Simulation summary

When the point defect Pᵢ in 4H-SiC in P6₃mc, No. 186 (polytype 4H, defect charge +1, defect conc. 1E20/cm3, excl. free-carrier scattering, directional avg.) is calculated with PBEsol (partly with r2SCAN force constants) + T-matrix and Boltzmann transport (remark: the same calculation in r2SCAN missed its lab check on dopants that give free carriers; the defect's scattering is probably a little low; from a small supercell, whose images affect the defect strongly), the κ_L reduction at room temperature is 66 % and the defect contribution to the thermal resistivity at room temperature is 4.5 m K/kW.